Within DFT (PBE), the (1 0 0) surface plane of LiCuBr₂ in Pmn2₁ (4.0 Å film) (remark: doubtful: it includes the strain energy of another functional's geometry) is found to have a surface energy of 0.07 J/m².

Within PW91, the (1 0 0) surface plane of WRuO₄ in Cmmm (13.6 Å film) (remark: doubtful: it includes the strain energy of another functional's geometry) is found to have a surface energy of 1.23 J/m².

Within DFT-LDA, the (0001) surface plane of A-type yttrium sesquioxide (11.8 Å film) is found to have a surface energy of 1.12 J/m². Experiment gives Y2O3 (cubic, Ia-3) a mean surface energy of 1.66 J/m² (surface enthalpy).

Within PW91, the (112̄0) surface plane of ordered SnS₀.₄Se₀.₆ in R3̄m (8.4 Å film) (remark: doubtful: it includes the strain energy of another functional's geometry) is found to have a surface energy of 0.17 J/m².

The (0 0 1) surface plane of WMo₂Si₆ in C222 (13.2 Å film) was studied in SCAN (remark: doubtful: it includes the strain energy of another functional's geometry), where its surface energy equals 2.19 J/m².

The (001) surface of CdO in Fm-3m (14.1 Å film) was studied in SevenNet-0 (machine-learned potential), where its surface energy equals 0.51 J/m². Measurements on CdO (Fm-3m) find a mean surface energy of 0.5 J/m² (rough surface enthalpy from heat of dissolution of powder, heat of solution calorimetry).

Within r2SCAN+D3(BJ), the (0 1 0) surface plane of ordered Ge₀.₅Si₀.₅O₂ in Cmmm (15.3 Å film) is found to have a surface energy of 1.55 J/m².

Within r2SCAN meta-GGA, the (112̄0) surface plane of Si₅CGe₄ in R3m (7.5 Å film) (remark: doubtful: it includes the strain energy of another functional's geometry) is found to have a surface energy of 0.94 J/m².

Within r2SCAN meta-GGA, the (0 1 0) surface plane of PtNiSi₂ in Pmc2₁ (5.9 Å film) (remark: doubtful: it includes the strain energy of another functional's geometry) is found to have a surface energy of 2.15 J/m².

The (112̄0) surface plane of Al₄C₂Si in R3̄m (8.9 Å film) was studied in PET-OMAD-S (machine-learned potential), where its surface energy equals 1.37 J/m².

Within DFT (PBEsol), the (112̄0) surface plane of PtNi₂Si₆ in P3̄m1 (3.9 Å film) (remark: doubtful: it includes the strain energy of another functional's geometry) is found to have a surface energy of 1.49 J/m².

Within WC, the (112̄0) surface plane of wurtzite gallium monoarsenide (4.0 Å film) (remark: doubtful: it includes the strain energy of another functional's geometry) is found to have a surface energy of 0.53 J/m². In the lab, GaAs (zinc-blende, F-43m) shows a surface energy of 0.86 J/m² ((110) face).

Within MACE-MPA-0 (machine-learned potential), the (0 1 0) surface plane of ordered LiGa₀.₅Al₀.₅O₂ in C2/m (5.8 Å film) is found to have a surface energy of 1.54 J/m².

Within optB88-vdW, the (11-20) surface of B2NP in P3m1 (7.2 Å film) (remark: doubtful: it includes the strain energy of another functional's geometry) is found to have a surface energy of 0.23 J/m².

The (0 1 0) surface plane of Cd₅HgSe₃Te₃ in Cm (13.4 Å film) was studied in r2SCAN meta-GGA (remark: doubtful: it includes the strain energy of another functional's geometry), where its surface energy equals 0.27 J/m².

The (112̄0) surface plane of SrMg₂N₂ in P3̄m1 (7.3 Å film) was studied in DFT (PBEsol) (remark: doubtful: it includes the strain energy of another functional's geometry), where its surface energy equals 1.54 J/m².

Within PET-OMat-S (machine-learned potential), the (1 1 0) surface plane of L21 MnNi₂Si (8.1 Å film) is found to have a surface energy of 1.52 J/m².

Within MACE-MPA-0 (machine-learned potential), the (001) surface of GaTa4Se8 in F-43m (5.2 Å film) is found to have a surface energy of 0.24 J/m².

The (1 1 0) surface plane of gallite (copper thiogallate) (3.8 Å film) was studied in DFT (PBE), where its surface energy equals 0.33 J/m².

Within DFT (PBE), the (1 1 0) surface plane of zinc-blende boron nitride (9.0 Å film) is found to have a surface energy of 2.78 J/m².

Within PET-OMat-S (machine-learned potential), the (001) surface of galena (PbS) in Fm-3m (8.9 Å film) is found to have a surface energy of 0.24 J/m².

The (0001) surface plane of beta-trisilicon tetranitride (4.4 Å film) was studied in DFT (PBEsol) (remark: doubtful: it includes the strain energy of another functional's geometry), where its surface energy equals 3.00 J/m². In experiments on Si3N4 (phase not stated), the mean surface energy is 1.8 J/m² (powder, clean, not oxidised).

The (11-20) surface of SnSiC2 in R3m (10.0 Å film) was studied in DFT-LDA (remark: doubtful: it includes the strain energy of another functional's geometry), where its surface energy equals 2.15 J/m².

The (1 1 0) surface plane of PbGe in F4̄3m (9.1 Å film) was studied in PET-OMAD-S (machine-learned potential), where its surface energy equals 0.59 J/m².